With DFT-HSE06, we obtain for cubic K<sub>2</sub>HfTeO<sub>6</sub> in Fm-3m (-2.4% strain applied along the [001] axis) a calculated smallest valence-to-conduction band gap at the same k-point of 4.534 eV.